Computed values

Al$_4$NiLa (Pmma); r2SCAN; ε$_2$ at 3 eV excluding the intraband (Drude) term 17; ε$_2$ at 5 eV excluding the intraband (Drude) term 8.1
AuV$_3$C (Pm$\bar{3}$m); r2SCAN; ε$_2$ at 3 eV excluding the intraband (Drude) term 16; ε$_2$ at 5 eV excluding the intraband (Drude) term 8.3
FeIr2 (P-3m1); r2SCAN; ε$_2$ at 3 eV excluding the intraband (Drude) term 20; ε$_2$ at 5 eV excluding the intraband (Drude) term 7.0
Sc2Pd2Si (C2/c); r2SCAN; ε$_2$ at 3 eV excluding the intraband (Drude) term 10; ε$_2$ at 5 eV excluding the intraband (Drude) term 9.1
B2 CdSc; r2SCAN; ε$_2$ at 3 eV excluding the intraband (Drude) term 8.2; ε$_2$ at 5 eV excluding the intraband (Drude) term 7.4
SnY$_4$AsTe$_2$ (P2/m); r2SCAN+rVV10; ε$_2$ at 3 eV excluding the intraband (Drude) term 8.4; ε$_2$ at 5 eV excluding the intraband (Drude) term 9.4
Y2Pd4GeSi3 (P-4m2); r2SCAN; ε$_2$ at 0.5 eV excluding the intraband (Drude) term 53; ε$_2$ at 0.75 eV excluding the intraband (Drude) term 37; ε$_2$ at 1 eV excluding the intraband (Drude) term 24; ε$_2$ at 1.25 eV excluding the intraband (Drude) term 21; ε$_2$ at 1.5 eV excluding the intraband (Drude) term 16; ε$_2$ at 2 eV excluding the intraband (Drude) term 12
Pd$_3$Sc$_5$ (P6$_3$/mcm); r2SCAN; ε$_2$ at 0.5 eV excluding the intraband (Drude) term 91; ε$_2$ at 0.75 eV excluding the intraband (Drude) term 55; ε$_2$ at 1 eV excluding the intraband (Drude) term 38; ε$_2$ at 1.25 eV excluding the intraband (Drude) term 29; ε$_2$ at 1.5 eV excluding the intraband (Drude) term 26; ε$_2$ at 2 eV excluding the intraband (Drude) term 15
InZr$_5$Sb$_3$ (P6$_3$/mcm); r2SCAN; ε$_2$ at 0.5 eV excluding the intraband (Drude) term 66; ε$_2$ at 0.75 eV excluding the intraband (Drude) term 53; ε$_2$ at 1 eV excluding the intraband (Drude) term 40; ε$_2$ at 1.25 eV excluding the intraband (Drude) term 34; ε$_2$ at 1.5 eV excluding the intraband (Drude) term 28; ε$_2$ at 2 eV excluding the intraband (Drude) term 20
NbNiRuZn (I-4m2); r2SCAN; ε$_2$ at 3 eV excluding the intraband (Drude) term 20; ε$_2$ at 5 eV excluding the intraband (Drude) term 9.4
GaZn$_2$PdCa (Imm2); r2SCAN; ε$_2$ at 0.5 eV excluding the intraband (Drude) term 65; ε$_2$ at 0.75 eV excluding the intraband (Drude) term 50; ε$_2$ at 1 eV excluding the intraband (Drude) term 30; ε$_2$ at 1.25 eV excluding the intraband (Drude) term 27; ε$_2$ at 1.5 eV excluding the intraband (Drude) term 20; ε$_2$ at 2 eV excluding the intraband (Drude) term 12
AlNi$_6$B$_3$ (Cmc2$_1$); r2SCAN; ε$_2$ at 0.5 eV excluding the intraband (Drude) term 77; ε$_2$ at 0.75 eV excluding the intraband (Drude) term 40; ε$_2$ at 1 eV excluding the intraband (Drude) term 29; ε$_2$ at 1.25 eV excluding the intraband (Drude) term 28; ε$_2$ at 1.5 eV excluding the intraband (Drude) term 25; ε$_2$ at 2 eV excluding the intraband (Drude) term 18